| Compound | Space group | System | Method | E_form [eV per atom] |
|---|---|---|---|---|
| Mg4BC | P-3m1 | P-3m1 chemical order, 100% hetero-pairs | DFT-r2SCAN | 0.1 |
| HfTaSe3Te | P3m1 | - | vdW-DF | -1.0 |